Simulation summary

Within r2SCAN+rVV10, C10H18FNO3 in P21 is found to have an E(VB) − E(VB−1) of 0.00 eV. Within r2SCAN+rVV10, Br5 Ga1 In4 in I4/m, tetragonal is found to have an E(VB) − E(VB−1) of 0.60 eV. Within r2SCAN+rVV10, C₂H₆KO₆P in P2₁/c, monoclinic is found to have an E(VB) − E(VB−1) of 0.00 eV. Within r2SCAN+rVV10, C₆H₈N₂O₃ in P1̄, triclinic is found to have an E(VB) − E(VB−1) of 0.02 eV. Within r2SCAN+rVV10, In2 Se5 Zn2 in R3m, rhombohedral is found to have an E(VB) − E(VB−1) of 0.00 eV. Within r2SCAN+rVV10, C14H18Cl4 in P21/c is found to have an E(VB) − E(VB−1) of 0.00 eV. Within r2SCAN+rVV10, C₃₀H₂₂N₂S₆ in P1̄, triclinic is found to have an E(VB) − E(VB−1) of 0.71 eV. K3 La2 Se6 Y1 in C2/m, monoclinic was studied in r2SCAN+rVV10, where its E(VB) − E(VB−1) equals 0.00 eV. Within r2SCAN, Ca3Zn(SeO3)4 in I41/a is found to have an E(VB) − E(VB−1) of 0.00 eV. Na4Cd3Se5 in Pnma was studied in r2SCAN+rVV10, where its E(VB) − E(VB−1) equals 0.00 eV. Mg1 Na2 O6 Pt2 in C2/m, monoclinic was studied in r2SCAN, where its E(VB) − E(VB−1) equals 0.07 eV. Rb4NaTl3Br8 in R-3m was studied in r2SCAN+rVV10, where its E(VB) − E(VB−1) equals 0.00 eV. Within r2SCAN, TlVO3 in Pbcm is found to have an E(VB) − E(VB−1) of 0.00 eV. Cs2PBr5 in I4mm was studied in r2SCAN+rVV10, where its E(VB) − E(VB−1) equals 0.90 eV. Ag1 Hg1 Sb1 Se2 in P2₁/m, monoclinic was studied in r2SCAN+rVV10, where its E(VB) − E(VB−1) equals 0.96 eV. BaAg2PdF6 in C2/m was studied in r2SCAN, where its E(VB) − E(VB−1) equals 0.43 eV.